First-principles data

At the PET-OMat-S (machine-learned potential) level, neutral antisite arsenic on the titanium sublattice in ordered Zr0.5Ti0.5AsTe (Imm2, No. 44) (30-atom simulation cell, with respect to the elemental phases) shows a formation energy of 3.21 eV.
At the HSE level, a neutral vacant gallium site (12-fold site) in Ga2Ir (P-62m, No. 189) (27-atom supercell, Ga-rich conditions) (remark: doubtful: it includes the strain energy of another functional's geometry) shows a formation energy of 1.50 eV.
At the r²SCAN level, a neutral vacant lanthanum site in monoclinic LaPO4 (24-atom simulation cell, with respect to the elemental phases) shows a formation energy of 16.21 eV.
According to LDA, neutral antisite sulfur on the tin sublattice in SnPbSTe (P-1, No. 2) (32-atom simulation cell, with respect to the elemental phases) (remark: doubtful: it includes the strain energy of another functional's geometry) has a formation energy of 1.32 eV.